DFT results

bulk solid GaF3 (space group R-3c), etch reaction GaF3(s) + PMe3(g) → GaF3(PMe3)(g)
functional: r²SCAN+rVV10
energy of the overall reaction per atom removed: 1.08 eV

4H-carborundum (space group #186), zinc interstitial defect (Zn_i), 4H polytype, charge +2, no free-carrier scattering, averaged over directions
functional: PBEsol (partly with r²SCAN force constants) + T-matrix and Boltzmann transport
remark: the same calculation in r2SCAN missed its lab check on dopants that give free carriers; the defect's scattering is probably a little low
lattice thermal conductivity (LTC) with 1 × 10^17 defects/cm^3 at room temperature: 422 W/m·K
lattice thermal conductivity at room temperature for a defect concentration of 1 × 10¹⁸ cm⁻³: 400 W/m·K
phonon thermal conductivity at room temperature and a defect density of 1 × 10¹⁹ cm⁻³: 310 W/m·K
lattice thermal conductivity at room temperature for a defect concentration of 1 × 10²⁰ cm⁻³: 163 W/m·K